r2SCAN+rVV10 gives Cs4Cr6S7 (Pm) a calculated Eg^dir of 0.33 eV.